A surface N atom (bonded to 2 Si, and to C of the adsorbate; 0.3 Å below the adsorbate-free surface's top heavy atom) beside intact adsorbed RuCp2 on clean (0001) surface of β-Si3N4 (coverage 0.67 × 10¹⁴ cm⁻²) was studied in HSE06 ΔSCF on r2SCAN+rVV10 geometries (remark: its lab check passed, but had no case like this; the surface is metastable, as it has a lower form; partly dissociated, with a bond stretched by over 18%), where its BE(N 1s) relative to E_vac of the surface prior to adsorption (single-line experimental calibration) equals 402.95 eV and its N 1s chemical shift referenced to the substrate's own N 1s line equals 0.29 eV.